Computed values

Within r²SCAN, CsAgTe in P4/nmm is found to have a density ρ of 5.66 g/cm^3, a signed distance to the hull of all other phases (positive above) of 49 meV/atom and a cohesive energy per atom of 2.68 eV/atom.
Br₃Ta in Pm-3m, no. 221 was studied in r²SCAN+rVV10, where its magnetic moment equals 0.00 μ_B/atom.
Within HSEsol, Mg6Cd6PbSn11P24 in C2 is found to have a density ρ of 4.31 g/cm^3.
Within r²SCAN, GeO₃Tl₂ in Cc, no. 9 is found to have a magnetic moment of 0.00 μ_B/atom.